Computed values

Ge2MoCrTe6 [R3, No. 146]
functional: PBE+D3(BJ)
formation energy from the elements: -0.1 eV per atom